Calculated properties

Mn3CrO6 (space group P1, no. 1) by r2SCAN+U → mean atoms-in-molecules (AIM) charge on Mn 1.79 e, mean atoms-in-molecules (AIM) charge on Cr 1.89 e, mean atoms-in-molecules (AIM) charge on O -1.21 e
Mg7Cu (space group P-6m2, no. 187) by DFT (r2SCAN) → ε1 at 633 nm -34, dielectric loss factor ε″ at 633 nm wavelength 14
C26H36N4O6 (space group P-1, no. 2) by r2SCAN+rVV10 → me* 5.70 mₑ
C8H8O4Zn (space group P-1, no. 2) by r2SCAN+rVV10 → C44 7.3 GPa, C55 11.2 GPa, C66 11.7 GPa, C14 1.8 GPa, C15 1.2 GPa, C16 5.8 GPa
Pt2Cu2Au3 (space group P-1) by DFT (r2SCAN) → plasma energy 5.49 eV, square root of the mean-square Fermi velocity 7.37 ×10⁵ m/s, λ × ρ0 12.8 ×10⁻¹⁶ Ω m², lowest Drude plasma frequency 5.13 eV, largest intraband plasma frequency 5.67 eV, ρ0λ along the best axis 11.9 ×10⁻¹⁶ Ω m²
C24H23NO5S (space group P1, no. 1) by r2SCAN+rVV10 → electron effective mass along c 2.3 mₑ
Ba6P2SBr2 (space group C2/m, no. 12) by r2SCAN+rVV10 → volume per atom 38.6 Å^3/atom
Na2CoPt2O6 (space group C2/m, no. 12) by r2SCAN+U → me* (DOS) 2.8 mₑ, conduction-band effective DOS at 300 K 1.2e+20 per cm³, ΔE to next CB (same spin) 0.47 eV, spin splitting between the conduction band edges 0.00 eV, hole effective mass 6.7 mₑ, valence-band density-of-states effective mass 7.0 mₑ
Y2RhIrGa (space group Imm2, no. 44) by DFT (r2SCAN) → C11 197 GPa, C12 100 GPa, C13 103 GPa, C22 180 GPa, C23 57.6 GPa, C33 218 GPa
YMgGa4 (space group P-6m2, no. 187) by DFT (r2SCAN) → C11 109 GPa, C12 85.6 GPa, C13 35.2 GPa, C33 101 GPa, C44 64.7 GPa
Ba4SrTa3O12 (space group Im-3m, no. 229) by DFT (r2SCAN) → density of states at the Fermi energy including spin-orbit interaction 0.25 per eV per atom
Y4Pd3Au (space group Pmm2, no. 25) by DFT (r2SCAN) → reflectivity at 450 nm 45 %, reflectivity at 550 nm 52 %, reflectivity at 633 nm 53 %, reflectivity at 650 nm 54 %